DFT results

[optB88-vdW//rev-vdW-DF2] N₂H₄* dissociation to NH₂NH* + H* on N(CH₃)₂/Mo(321) with 3.6 N(CH₃)₂ species/nm², 1.11 nm² cell (remark: the same calculation in rev-vdW-DF2 missed its lab check on clean surfaces' barriers; any barrier to entering the layer is left out): TS energy vs. gas-phase reactant = -0.64 eV
[RPBE//rev-vdW-DF2] splitting of surface-bound SiCl₄ into adsorbed SiCl₃ and one chlorine adatom on the silicon-terminated (112) face of tetragonal MoSi₂ precovered with 6.5 bromine atoms per square nanometer, 1.24 nm² cell (remark: the layer has a lower arrangement that the search missed; the surface itself rearranges; the layer rearranges into a higher form than its reference, and a lower one may exist): TS energy vs. gas-phase reactant = 3.54 eV
[rev-vdW-DF2] CH₃CH(CH₃)OH* dissociation to CH₃CH(CH₃)O* + H* on CH₂CHCHCH₂/Ru(0001) with 2.0 CH₂CHCHCH₂ species/nm², 1.02 nm² cell (remark: this method missed its lab check on clean surfaces' barriers; any barrier to entering the layer is left out): TS energy vs. gas-phase reactant = -0.19 eV
[RPBE//rev-vdW-DF2] reaction Si₂Cl₆* → SiCl₂SiCl₃* + Cl* on Si-terminated CoSi₂(111) precovered with 1.3 iPr-amd per nm², 1.49 nm² cell, iPr-amd: N,N'-diisopropylacetamidinate: TS energy vs. gas-phase reactant = 2.15 eV